## RbAuO in #63
GGA-PBE results
volume: 24.9 Å3/atom